DFT results

Q: What does ωB97X-D3(BJ) give for gaseous Sb(SMe)3 (name: tris(methanethiolato)antimony)?
A: The ZPVE is 3.223 eV.

Task: estimate the rev-vdW-DF2 result for CHNH* → CH* + NH* on D0₂₃ ZrAl$_{3}$(110) (Al-terminated).
Answer: d$_{TS}$(C-N), breaking bond 2.05 Å, magnitude of the imaginary frequency at the transition state in the rigid-slab approximation 427 cm-1, Q$_{ads}$^TS (Bader, net) -2.42 e and zero-point energy contribution to the forward activation barrier -0.11 eV

Task: estimate the PBEsol ΔSCF on r2SCAN+rVV10 geometries result for a Cl atom (bonded to 2 Zr of the surface) of reacted WCl6 (split into Cl5W (on O and Zr) and Cl (on Zr)) on clean monoclinic ZrO$_{2}$($\bar{1}$11) surface (coverage 0.75 per nm²) (remark: not checked against measurements; other products may be lower).
Answer: Cl 2p3/2 binding energy shift relative to Cl bonded to W in gas-phase WCl$_{6}$ -2.56 eV

Q: What does HISS give for La-site C in hexagonal lanthanum sesquioxide in P$\bar{3}$m1 (net spin 3 μB at charge +4 and 2 μB at charge +3, in a metastable form at charge +3) (remark: it has rearranged away from the named sites; the same atoms are lower as another defect; the spin is unsure; the host also self-traps holes; such barriers missed their lab check, and real ones can be far lower)?
A: The E$_{b}$,p (classical, CC diagram, q = +3 before capture) is 0.02 eV and the Marcus-theory energy barrier to hole capture, initial charge +3 is 0.02 eV.